At the r2SCAN+rVV10 level, the (010) facet of YGe3 (Cmcm) shows an E_surf of 1.19 J m⁻².

At the r2SCAN meta-GGA level, the (001) facet of Ba2Ge (Pnma) shows an E_surf of 0.44 J m⁻².